Simulation summary

formula; space group; theory; result
Nb10Ga6N; P-31m; DFT-r2SCAN; formation enthalpy -0.57 eV per atom
ScMg3Pt3; Cmmm; DFT-r2SCAN; "principal EFG component Vzz at the Sc site -4.46 ×10²¹ V/m²; ηQ(Sc) 0.63; absolute value of eQV_zz/h at the scandium nucleus 23.7 MHz; maximum scandium nuclear quadrupole resonance (NQR) frequency 4.87 MHz"
Pd8SnBi2; Immm; DFT-r2SCAN; "Pd 4d partial density of states at the Fermi level per eV per Pd atom 0.28; Sn 5s partial density of states at the Fermi level per eV per Sn atom 0.098; Sn 5p partial density of states at the Fermi level per eV per Sn atom 0.37; Bi 6s partial density of states at the Fermi level per eV per Bi atom 0.096; Bi 6p partial density of states at the Fermi level per eV per Bi atom 0.45"
CaLaY2Se4; P2/m; r2SCAN+rVV10; "T_vis of a 10 nm film 79 %; hyperbolic bandwidth 0.00 eV; mean imaginary part of the interband dielectric function from 800 to 2500 nm 10"
HoIr2Si2; P4/nmm; DFT-r2SCAN; "nearest-neighbour Ir–Si distance 2.35 Å; nearest-neighbour Ho–Ir distance 3.11 Å"
LaPdAgGe2; I-4m2; DFT-r2SCAN; "interband ε2 at 3 eV 10; interband ε2 at 5 eV 9.2"
Ca5Ge3; I4/mcm; DFT-r2SCAN; "ωp 0.78 eV; rms Fermi velocity ⟨v_F²⟩^(1/2) 1.90 ×10⁵ m/s; λ × ρ0 188 ×10⁻¹⁶ Ω m²; ωp,min 0.77 eV; maximum Drude plasma frequency 0.79 eV; resistivity scaling figure of merit ρλ for the best axis 167 ×10⁻¹⁶ Ω m²"
SrLaTa2O3N3; P1; DFT-r2SCAN; "average QTAIM charge of Sr 1.58 e; average QTAIM charge of La 2.06 e; average QTAIM charge of Ta 2.75 e; average QTAIM charge of O -1.37 e; average QTAIM charge of N -1.67 e"
Cs4Ca3InCl12; Im-3m; DFT-HSE06; largest absolute integrated magnetization in any In atomic sphere 0.33 Bohr magnetons
Zr11Ir4Zn9; Cmmm; DFT-r2SCAN; DOS(EF) 0.48 per eV per atom
BeGeAsP; I212121; DFT-r2SCAN; energy separation ΔE to the next valence band 0.01 eV
CsLi2SbI6; R-3; DFT-HSE06; theoretical bandgap energy 3.27 eV
Sr2ScSbO6; P21/c; DFT-r2SCAN; "3d orbital population per Sc atom (occupied states) 1.3; barycentre of the filled part of the Sc 3d band referenced to the valence band edge Ev -2.45 eV; 5s orbital population per Sb atom (occupied states) 0.7; barycentre of the filled part of the Sb 5s band referenced to the valence band edge Ev -7.37 eV; 5p orbital population per Sb atom (occupied states) 1.1; barycentre of the filled part of the Sb 5p band referenced to the valence band edge Ev -4.19 eV"
ordered BaMg2.5Zn1.5; Ibam; DFT-r2SCAN; "nearest-neighbour Mg–Zn distance 2.72 Å; nearest-neighbour Ba–Zn distance 3.50 Å"
Cs3Cd2MnBr9; P-3m1; r2SCAN+U+rVV10; "effective mass of holes in the a–b plane 0.67 m₀; mh* (∥ c) 0.73 m₀"
Li7Pb2; P-3m1; DFT-r2SCAN; "ε′(633 nm) -5.9; optical dielectric constant (imaginary part, 633 nm) 13"